Compound	Space group	Case	Functional	Remark	Result
4H-silicon carbide	-	point defect $\mathrm{Sn_{C}}$, polytype 4H, site C_h, q = +2, N$_{def}$ = 1E20 cm^-3, carrier scattering excluded, direction-averaged	r2SCAN + T-matrix and Boltzmann transport	this method missed its lab check on dopants that give free carriers; rough, as its electronic state depends on the k-points	lattice thermal conductivity κ$_L$ at room temperature in the mass-only approximation for defect scattering 157 W/m-K
substitutional F at the O site in low-density amorphous InGaZnO$_4$ (ρ = 4.75 g/cm³)	-	site: O, original coordination: 3 In (2.11, 2.14, 2.26 Å), Fermi level: CBM, reference states: ½F$_2$ and ½O$_2$	DFT-HSE06	a learned potential made the glass; not checked against measurements; one site in one model	formation energy in charge state +1 -1.19 eV; formation energy in charge state -1 -0.71 eV
SiC (polytype 3C, space group F-43m, dopant Sb, Si-site dopant occupancy 3.7%, concentration 1.8×10²¹ cm⁻³)	-	neutral dopants in a periodic supercell, undoped r2SCAN lattice parameters, without SOC	HSE06 on r2SCAN geometries	this method missed its lab check	Drude effective mass of the dopant-free host with as many conduction electrons, modelled with rigid bands 0.371 m0; unscreened free-carrier plasma energy from rigid filling of the undoped host's conduction bands to the same electron concentration 2.58 eV
the (21-34) twin boundary in hcp Re	-	-	DFT-r2SCAN	-	site-to-nucleus distance of the largest interstitial site 2.19 Å
substitutional nitrogen impurity (N_O) in amorphous In-Ga-Zn-O of composition In:Ga:Zn = 10:1:1	-	O site with d(O–Zn) = 1.97 Å, d(O–In) = 2.13, 2.21 Å and d(O–Ga) = 2.15 Å in the defect-free cell, ε$_F$ at CBM, μ = ½E(N$_2$) and ½E(O$_2$)	HISS	a learned potential made the glass; not checked against measurements, and a related check on crystals missed; a single hole may be bound too weakly; one site in one model	formation energy in charge state 0 4.74 eV
CaF$_2$ (calcium fluoride)	Fm$\bar{3}$m, no. 225	(311) cleavage, cubic fluorite, fluorine-terminated on both sides of a puckered cut with a 0.82 Å interlock	DFT-r2SCAN	this cut was chosen for its relaxed work, and a flat one may break fewer bonds	traction at a rigid opening displacement of 1.05 Å 11.4 GPa; traction at a rigid opening displacement of 1.4 Å 7.89 GPa; traction at a rigid opening displacement of 1.9 Å 3.97 GPa; traction at a rigid opening displacement of 2.6 Å 1.46 GPa; traction at a rigid opening displacement of 3.6 Å 0.33 GPa
Zr (zirconium)	P6$_3$/mmc, no. 194	(0001) intrinsic stacking fault with ...ABABCACA... stacking, biaxially stretched by 2% in the plane	DFT-r2SCAN	rough	dilatation normal to the fault plane 0.06 Å
gaseous Ti(NH2)(NMe2)2	-	name: amidobis(dimethylamido)titanium	ωB97M-V//ωB97X-D3(BJ)	not checked against measurements; a ground state's spin is unsure; the ion is at best metastable	adiabatic electron affinity E$_{ea}$ -0.03 eV; VDE of the anion 0.43 eV